Computed values

HiPr-amd adsorbed on Ni/Si-terminated NiSi(111), HiPr-amd: N,N'-diisopropylacetamidine | detailed balance with unit sticking on optB88-vdW//rev-vdW-DF2 (remark: the same calculation in rev-vdW-DF2 missed its lab check on binding energies) | log10 of the thermal desorption rate constant k_des in s⁻¹ at 200 °C: -4.2 | log10 of the thermal desorption rate constant k_des in s⁻¹ at 300 °C: 0.1 | log10 of the thermal desorption rate constant k_des in s⁻¹ at 400 °C: 3.1